Relaxed structures from a DFT study of these cases:
- Mg in place of one Ni atom in the top plane of the ferromagnetic Ni(111) surface
- Mg in place of one Ni atom 2.0 Å below the ferromagnetic Ni(111) surface
- Mg in place of one Ni atom 4.0 Å below the ferromagnetic Ni(111) surface

They can include metastable forms, forms that only their symmetry keeps from distorting, and reference structures, such as a clean host or a free molecule. Many lattices were held, and may come from another functional. Learned potentials proposed many of the starting structures, and made any amorphous part.

A slab (1 Mg and 53 Ni atoms, net moment 30.3 μB), relaxed in rev-vdW-DF2 with the first 18 atoms held:
54
Lattice="7.4071 0 0 -3.7035 6.4147 0 0 0 23.6" pbc="T T F"
Ni 0 1.425 5.5
Ni 2.469 1.425 5.5
Ni 4.938 1.425 5.5
Ni -1.234 3.564 5.5
Ni 1.234 3.564 5.5
Ni 3.703 3.564 5.5
Ni -2.469 5.702 5.5
Ni 0 5.702 5.5
Ni 2.469 5.702 5.5
Ni 1.234 0.713 7.516
Ni 3.704 0.713 7.516
Ni 6.172 0.713 7.516
Ni 0 2.851 7.516
Ni 2.469 2.851 7.516
Ni 4.938 2.851 7.516
Ni -1.234 4.989 7.516
Ni 1.234 4.989 7.516
Ni 3.704 4.989 7.516
Ni 0 0.002 9.53
Ni 2.469 0 9.526
Ni 4.937 0.002 9.53
Ni -1.235 2.139 9.537
Ni 1.233 2.137 9.53
Ni 3.705 2.137 9.529
Ni -2.467 4.276 9.53
Ni -0.002 4.276 9.529
Ni 2.469 4.276 9.532
Ni 2.469 1.425 11.54
Ni 1.23 3.562 11.538
Ni 3.708 3.562 11.538
Ni -2.468 5.703 11.54
Ni -0.001 5.703 11.54
Ni 2.469 5.707 11.538
Ni -0.002 1.427 11.558
Ni 4.94 1.427 11.558
Ni -1.234 3.562 11.558
Ni 2.469 2.859 13.536
Ni 1.241 4.987 13.536
Ni 3.697 4.987 13.536
Ni 1.232 0.716 13.56
Ni 3.706 0.716 13.56
Ni 6.172 0.731 13.596
Ni -0.015 2.843 13.597
Ni 4.953 2.843 13.597
Ni -1.234 4.987 13.56
Ni 1.266 2.136 15.536
Ni 3.671 2.136 15.536
Ni -2.482 4.31 15.536
Ni 0.011 4.31 15.535
Ni 2.468 4.279 15.54
Ni -3.684 6.392 15.535
Ni 1.213 6.392 15.535
Ni 2.469 0.002 15.565
Mg -1.235 2.141 16.211

A slab (1 Mg and 53 Ni atoms, net moment 30.2 μB), relaxed in rev-vdW-DF2 with the first 18 atoms held:
54
Lattice="7.4071 0 0 -3.7035 6.4147 0 0 0 23.6" pbc="T T F"
Ni 0 1.425 5.5
Ni 2.469 1.425 5.5
Ni 4.938 1.425 5.5
Ni -1.234 3.564 5.5
Ni 1.234 3.564 5.5
Ni 3.703 3.564 5.5
Ni -2.469 5.702 5.5
Ni 0 5.702 5.5
Ni 2.469 5.702 5.5
Ni 1.234 0.713 7.516
Ni 3.704 0.713 7.516
Ni 6.172 0.713 7.516
Ni 0 2.851 7.516
Ni 2.469 2.851 7.516
Ni 4.938 2.851 7.516
Ni -1.234 4.989 7.516
Ni 1.234 4.989 7.516
Ni 3.704 4.989 7.516
Ni 4.936 -0.001 9.531
Ni -1.235 2.141 9.531
Ni 1.24 2.142 9.521
Ni 3.697 2.142 9.521
Ni -2.469 4.277 9.539
Ni -0.001 4.277 9.539
Ni 2.468 4.27 9.521
Ni -3.702 6.414 9.531
Ni -1.235 6.414 9.539
Ni 0.016 1.437 11.523
Ni 4.918 1.437 11.522
Ni 2.467 5.682 11.523
Ni 2.468 1.427 11.554
Ni -1.236 3.556 11.567
Ni 1.234 3.564 11.554
Ni 3.701 3.564 11.554
Ni -2.477 5.707 11.567
Ni 0.006 5.707 11.567
Ni 1.256 0.713 13.584
Ni 3.677 0.713 13.584
Mg 6.17 0.714 13.609
Ni 0.008 2.874 13.585
Ni 2.467 2.852 13.573
Ni 4.925 2.874 13.584
Ni -1.236 4.99 13.58
Ni 1.219 4.971 13.585
Ni 3.714 4.971 13.584
Ni 2.467 0.001 15.581
Ni 1.22 2.132 15.565
Ni 3.714 2.132 15.565
Ni -0.002 4.278 15.581
Ni 2.467 4.292 15.565
Ni 4.936 4.278 15.581
Ni -1.237 2.166 15.656
Ni -3.683 6.403 15.656
Ni 1.209 6.403 15.656

A slab (1 Mg and 53 Ni atoms, net moment 30.2 μB), relaxed in rev-vdW-DF2 with the first 18 atoms held:
54
Lattice="7.4071 0 0 -3.7035 6.4147 0 0 0 23.6" pbc="T T F"
Ni 0 1.425 5.5
Ni 2.469 1.425 5.5
Ni 4.938 1.425 5.5
Ni -1.234 3.564 5.5
Ni 1.234 3.564 5.5
Ni 3.703 3.564 5.5
Ni -2.469 5.702 5.5
Ni 0 5.702 5.5
Ni 2.469 5.702 5.5
Ni 1.234 0.713 7.516
Ni 3.704 0.713 7.516
Ni 6.172 0.713 7.516
Ni 0 2.851 7.516
Ni 2.469 2.851 7.516
Ni 4.938 2.851 7.516
Ni -1.234 4.989 7.516
Ni 1.234 4.989 7.516
Ni 3.704 4.989 7.516
Ni -1.216 2.149 9.509
Ni 1.234 2.14 9.54
Ni 3.685 2.149 9.509
Ni 0.001 4.276 9.54
Ni 2.468 4.276 9.54
Ni 1.234 6.394 9.509
Ni 2.475 0.004 9.551
Ni 7.401 0.003 9.551
Ni 4.938 4.27 9.551
Ni 0.026 1.424 11.572
Ni 2.44 1.424 11.572
Mg 4.937 1.426 11.583
Ni -1.224 3.589 11.572
Ni 1.233 3.564 11.565
Ni 3.69 3.589 11.572
Ni -2.47 5.702 11.573
Ni -0.017 5.68 11.572
Ni 2.484 5.68 11.572
Ni 1.233 0.708 13.605
Ni -0.009 2.847 13.581
Ni 2.475 2.847 13.581
Ni -1.241 4.993 13.605
Ni 1.233 4.999 13.581
Ni 3.707 4.993 13.605
Ni 3.681 0.701 13.652
Ni 6.192 0.701 13.652
Ni 4.937 2.876 13.652
Ni -1.232 2.142 15.613
Ni 1.233 2.141 15.582
Ni 3.698 2.142 15.613
Ni -2.471 4.292 15.631
Ni 0 4.276 15.583
Ni 2.466 4.276 15.582
Ni -3.693 6.409 15.631
Ni -1.249 6.408 15.631
Ni 1.232 6.411 15.613
